Computed values

## BaSr, (10-10)-cut slab, t ≈ 11 Å, outermost Ba atoms replaced with Eu
rMS-RPBEl results
calculated band gap: 0.00 eV

## RbTlCdSe2 (space group C2/m)
HISS results
calculated largest energy gap near the Fermi level: 2.299 eV
calculated E_gap (HOMO-LUMO): 2.299 eV

## Ti6PdSb (space group Pm-3)
PBEsol+DMFT results
calculated band gap: 0.00 eV

## YScN2 (space group Pmm2), point defect Sb_N (site 6 of 8), 1/16 substitution
r²SCAN results
unit cell dimension a: 4.800 Å
unit-cell edge length b: 4.941 Å
length of lattice vector c: 9.567 Å
average distance from the dopant site to its 6 nearest neighbors: 2.633 Å
change in cell volume per atom: 8.024 %

## VW3B8 (space group P6/mmm)
r²SCAN-L results
near-Fermi-level density of states (DOS, window half-width ≈ 0.4 eV): 0.493 states/eV per atom

## SnSi2As4 (space group P-42m), point defect Al_Sn, 1/4 substitution
GGA-PBEsol results
near-Fermi-level density of states (DOS, window half-width ≈ 0.4 eV): 0.244 states/eV per atom

## Sr3Zn3Al (space group P-1)
r²SCAN results
near-Fermi-level density of states (DOS, window half-width ≈ 0.4 eV): 0.651 states/eV per atom

## SnSi3(010) surface (space group Imm2), hydrogen-terminated film, 6.6 Å thick
N12-SX results
calculated minimum direct band gap: 1.514 eV